Simulation summary

Formula	System	Theory	Remark	Result
bare Ir(111)	C atom (bonded to 3 H and N; one of 4 alike) of intact adsorbed W(NtBu)2(NMe2)2, coverage 0.63 per nm²	RPBE ΔSCF on r2SCAN+rVV10 geometries	not checked against measurements	core-level C 1s binding-energy shift (relative to C bonded to 3 H and N in gaseous W(NtBu)2(NMe2)2, after adding the adsorbate-free surface's work function) -0.54 eV
bare m-HfO$_{2}$(001) surface	C atom (bonded to 3 F and C; C-F 1.33 to 1.36 Å, C-C 1.51 Å) of intact adsorbed hexafluoroacetylacetone (enol), adsorbed at an areal density of 0.95/nm²	HSE06 ΔSCF on r2SCAN+rVV10 geometries	not checked against measurements; the surface is metastable, as it has a lower form; at best metastable, as a reacted form is lower; a bond of the surface opens	C 1s core-level shift with respect to the C atom of gaseous hexafluoroacetylacetone that is bonded to 3 F and C and lies 1.32, 1.34, 1.35 and 1.54 Å from its heavy neighbours -0.82 eV
β-Si$_{3}$N$_{4}$ (0001) surface without adsorbates	C atom (bonded to H and 2 C; one of 4 alike) of intact adsorbed ZrCp(NMe2)3, adsorbed at an areal density of 0.67/nm²	HSE06 ΔSCF on r2SCAN+rVV10 geometries	not checked against measurements; the surface is metastable, as it has a lower form; partly dissociated, with a bond stretched by over 18%	core-level C 1s binding-energy shift relative to C bonded to H, 2 C and Zr in gaseous ZrCp(NMe2)3 -0.85 eV
(111) surface of TiN with a full NH overlayer where the next nitrogen layer would lie	C atom (in C6H18N3Ti; bonded to 3 H and C; one of 2 alike) of the adsorbed product of the step N-Ti(NEtMe)3* + NH3 → N-Ti(NH2)(NEtMe)2* + HNEtMe (earlier: Ti(NEtMe)4 binds at N-H and loses NEtMe as HNEtMe), adsorbed at an areal density of 1.08/nm²	RPBE ΔSCF on r2SCAN+rVV10 geometries	not checked against measurements; an idealized termination; the product may have lower forms; the hole is probably overscreened in this small cell; a charge-transfer final state, so the main line may lie higher	core-level C 1s binding-energy shift (relative to C bonded to 3 H and C in gaseous Ti(NEtMe)4, after adding the adsorbate-free surface's work function) -1.81 eV
adsorbate-free (111) surface of CoSi$_{2}$ with Si/Co/Si as its top three atomic layers	C atom (bonded to 3 H and N; C-N 1.44 Å) of intact adsorbed Al(NMe2)3, adsorbed at an areal density of 0.91/nm²	PBEsol ΔSCF on r2SCAN+rVV10 geometries	not checked against measurements; the hole is probably overscreened in this small cell	core-level C 1s binding-energy shift (relative to C bonded to 3 H and N in gaseous Al(NMe2)3, after adding the adsorbate-free surface's work function) -0.67 eV
bare Pt(111) surface	C atom (bonded to H and 2 C, and to Pt of the surface; one of 3 alike) of intact adsorbed pyridine, adsorbed at an areal density of 0.94/nm²	r2SCAN ΔSCF on r2SCAN+rVV10 geometries	not checked against measurements	core-level C 1s binding-energy shift (relative to C bonded to H and 2 C in gaseous pyridine, a mean over 3 such atoms, after adding the adsorbate-free surface's work function) -0.69 eV; initial-state part of the C 1s shift (relative to C bonded to H and 2 C in gaseous pyridine, a mean over 3 such atoms, after adding the adsorbate-free surface's work function) 2.31 eV; final-state (screening) part of the C 1s shift (relative to C bonded to H and 2 C in gaseous pyridine, a mean over 3 such atoms, after adding the adsorbate-free surface's work function) -3.00 eV
cubic boron nitride	carbon-beryllium pair (C$_{B}$–Be$_{B}$), charge 0, atom: C with 4 N at 1.46 to 1.52 Å, part of the defect	PBEsol ΔSCF on r2SCAN geometries	such values missed their lab check	C 1s BE shift referenced to the carbon-on-nitrogen defect with charge -1 8.61 eV
hydroxylated monoclinic ZrO2(-111), with 4.5 bridging OH per nm²	C atom (bonded to 2 H and 2 C; one of 2 alike) of intact adsorbed BuNH2, coverage 0.75 per nm²	HSE06 ΔSCF on r2SCAN+rVV10 geometries	not checked against measurements; a bond of the surface opens	core-level C 1s binding-energy shift (relative to C bonded to 2 H and 2 C in gaseous BuNH2, a mean over 2 such atoms) -0.79 eV
AlN(0001), with three F for every four top Al atoms	C atom (bonded to H and 2 C; one of 3 alike) of intact adsorbed pyridine, coverage 1.00 per nm²	PBEsol ΔSCF on r2SCAN+rVV10 geometries	not checked against measurements; the slab has an unscreened polarization field; a bond of the surface opens	ΔBE(C 1s) relative to C bonded to H and 2 C in gas-phase pyridine, 3-atom average -0.06 eV
clean (010)-oriented NiSi surface (Pnma convention, b shorter than a and c)	C atom (bonded to 3 H and C; one of 4 alike) of intact adsorbed Hf(NEtMe)4, adsorbed at an areal density of 0.44/nm²	RPBE ΔSCF on r2SCAN+rVV10 geometries	not checked against measurements; the thin slab distorts; the surface is metastable, as it has a lower form; a charge-transfer final state, so the main line may lie higher	core-level C 1s binding-energy shift (relative to C bonded to 3 H and C in gaseous Hf(NEtMe)4, after adding the adsorbate-free surface's work function) 0.45 eV
bare C54-TiSi2(001)	C atom (in C6MoO5; bonded to O and Mo; C-O 1.15 Å, C-Mo 2.05 Å; one of 4 alike) of reacted Mo(CO)6 (split into C6MoO5 (on Si and Ti) and O (on Si and Ti)), coverage 0.64 per nm²	PBEsol ΔSCF on r2SCAN+rVV10 geometries	not checked against measurements; the thin slab distorts; the surface is metastable, as it has a lower form; other products may be lower	C 1s core-level shift (work function of the adsorbate-free surface added) with respect to C bound to O and Mo in gaseous molybdenum hexacarbonyl -3.43 eV
α-cristobalite SiO$_{2}$(101) surface with 4.9 OCH$_{3}$ groups per nm²	C atom (in C2H6Ga; bonded to 3 H and Ga; one of 2 alike) of reacted GaMe3 (split into C2H6Ga (on O) and C2H6 (with CH3 from the slab, with no bond to the surface)), adsorbed at an areal density of 0.61/nm²	PBEsol ΔSCF on r2SCAN+rVV10 geometries	not checked against measurements; other products may be lower	E$_{B}$(C 1s) − E$_{B}$(C 1s, C bonded to 3 H and Ga in gas-phase GaMe3) -1.34 eV
bare Mo(110) surface	C atom (bonded to H, 2 C and Mo, and to Mo of the surface; one of 2 alike) of intact adsorbed Mo(C6H6)2, adsorbed at an areal density of 0.89/nm²	r2SCAN ΔSCF on r2SCAN+rVV10 geometries	not checked against measurements; partly dissociated, with a bond stretched by over 18%	core-level C 1s binding-energy shift (relative to C bonded to H, 2 C and Mo in gaseous Mo(C6H6)2, after adding the adsorbate-free surface's work function) -0.98 eV; initial-state part of the C 1s shift (relative to C bonded to H, 2 C and Mo in gaseous Mo(C6H6)2, after adding the adsorbate-free surface's work function) 1.36 eV; final-state (screening) part of the C 1s shift (relative to C bonded to H, 2 C and Mo in gaseous Mo(C6H6)2, after adding the adsorbate-free surface's work function) -2.34 eV
OH-covered β-Ga$_{2}$O$_{3}$(010) (terminal hydroxyl density 5.8 nm⁻², bridging hydroxyl density 5.8 nm⁻²)	C atom (in C5H7O2; bonded to 3 H and C; 2.8 Å above the adsorbate-free surface's top heavy atom) of reacted acetylacetone (enol) (split into C5H7O2 (on Ga) and H (on O)), adsorbed at an areal density of 0.73/nm²	r2SCAN ΔSCF on r2SCAN+rVV10 geometries	not checked against measurements; other products may be lower	C 1s CLS (zero at C attached to 3 H and C in gas-phase acacH, with a heavy-atom bond length of 1.49 Å) -0.57 eV; initial-state part of the C 1s shift (relative to C bonded to 3 H and C in gaseous Hacac, 1.49 Å from its heavy neighbour) 0.37 eV; final-state (screening) part of the C 1s shift (relative to C bonded to 3 H and C in gaseous Hacac, 1.49 Å from its heavy neighbour) -0.94 eV
adsorbate-free Ge(100) with buckled Ge-Ge dimers in a p(2×2) arrangement	C atom (bonded to 2 O and C) of intact adsorbed EtCOOH, adsorbed at an areal density of 0.78/nm²	HSE06 ΔSCF on r2SCAN+rVV10 geometries	not checked against measurements; less sure, as electrons probably drifted into a level that the hole pulls down	C 1s XPS binding-energy shift relative to C bonded to 2 O and C in propionic acid vapor -1.64 eV
bare Al(111) surface	C atom (bonded to H and 2 C; one of 5 alike) of intact adsorbed aniline, adsorbed at an areal density of 0.91/nm²	RPBE ΔSCF on r2SCAN+rVV10 geometries	not checked against measurements	core-level C 1s binding-energy shift (relative to C bonded to H and 2 C in gaseous aniline, a mean over 5 such atoms, after adding the adsorbate-free surface's work function) -1.12 eV
bare W(110) surface	C atom (in C5H5; bonded to H and 2 C, and to 2 W of the surface) of the adsorbed product of the step CoCp2 → Co(C5H5)* + C5H5*, adsorbed at an areal density of 0.88/nm²	RPBE ΔSCF on r2SCAN+rVV10 geometries	not checked against measurements; the product may have lower forms	XPS chemical shift of C 1s vs. C bonded to 4 H in CH$_{4}$(g) (adsorbate-free surface work function added) -1.86 eV
hydroxylated α-Al2O3(0001), with 15.3 bridging OH per nm²	C atom (in C7H11NZr; bonded to 3 H and N; one of 2 alike) of the adsorbed product of the step O-H* + O-Zr(C5H5)(NMe2)2* → (O)2Zr(C5H5)(NMe2)* + HNMe2 (earlier: ZrCp(NMe2)3 binds at O-H and loses NMe2 as HNMe2), coverage 0.73 per nm²	HSE06 ΔSCF on r2SCAN+rVV10 geometries	not checked against measurements; the product may have lower forms	C 1s core-level shift relative to C bonded to 3 H and N in gas-phase ZrCp(NMe2)3 -1.33 eV
bare Ru(0001)	C atom (bonded to 2 H and 2 C; one of 2 alike) of intact adsorbed BuNH2, coverage 0.99 per nm²	RPBE ΔSCF on r2SCAN+rVV10 geometries	not checked against measurements	core-level C 1s binding-energy shift (relative to C bonded to 2 H and 2 C in gaseous BuNH2, a mean over 2 such atoms, after adding the adsorbate-free surface's work function) -0.77 eV
gaseous hexacarbonylchromium (Cr(CO)6)	C atom (bonded to O and Cr; one of 6 alike), isolated-molecule calculation	all-electron r2SCAN ΔSCF on r2SCAN+rVV10 geometries	-	C 1s chemical shift referenced to the carbon atom bonded to 4 H in the free CH$_{4}$ molecule 2.68 eV
bare Ta(110) surface	C atom (in C4F2; bonded to C, and to 4 Ta of the surface) of reacted hexafluorobutadiene (split into 4 × F (on Ta) and C4F2 (on Ta)), adsorbed at an areal density of 0.81/nm²	RPBE ΔSCF on r2SCAN+rVV10 geometries	not checked against measurements; other products may be lower	C 1s CLS (reference: C bonded to 2 F and C in C$_{4}$F$_{6}$ gas, adsorbate-free surface WF added) -7.96 eV
bare 4H-SiC(11-20)	C atom (in CH3; bonded to 3 H, and to Si of the surface) of reacted SiMe3Cl (split into C2H6ClSi (on C and Si) and CH3 (on Si)), adsorbed at an areal density of 0.93/nm²	HSE06 ΔSCF on r2SCAN+rVV10 geometries	not checked against measurements; other products may be lower	core-level shift (CLS) of C 1s relative to the C atom with 3 H and one Si as nearest neighbors in the free Me3SiCl molecule -1.38 eV
(2×1)-reconstructed Si(100) surface with one Si–OH and one Si–H per dimer, all Si–OH on the same side of the row	C atom (in a molecule with no bond to the surface; bonded to 3 F and C) of intact adsorbed CF3COOH, adsorbed at an areal density of 0.85/nm²	r2SCAN ΔSCF on r2SCAN+rVV10 geometries	not checked against measurements; the surface is metastable, as it has a lower form; at best metastable, as a reacted form is lower; less sure, as electrons probably drifted into a level that the hole pulls down	chemical shift ΔE$_{b}$ of the carbon 1s binding energy relative to carbon bonded to 3 fluorine atoms and to carbon in CF$_{3}$COOH vapour -1.63 eV; relaxation contribution to the C 1s chemical shift, referenced to carbon bonded to 3 F and one C in the free CF$_{3}$COOH molecule -1.34 eV
bare amorphous InGaZnO4	C atom (bonded to 3 H and Si; C-Si 1.86 Å; one of 5 alike) of intact adsorbed SiMe3(NHSiMe3), coverage 0.86 per nm²	HSE06 ΔSCF on r2SCAN+rVV10 geometries	not checked against measurements; one small patch, and a learned potential made the glass; a bond of the surface opens	core-level C 1s binding-energy shift (relative to C bonded to 3 H and Si in gaseous SiMe3(NHSiMe3)) 0.41 eV